Computed values

SnS (space group Cmcm, No. 63), (001) slab, outermost layer SnS, subsurface SnS, from the bulk band edges
functional: r2SCAN+rVV10
valence band maximum below the vacuum level: 5.0 eV
experiment: SnS (Pnma): ionisation energy = 4.71 eV (single crystal, 300 K, XPS)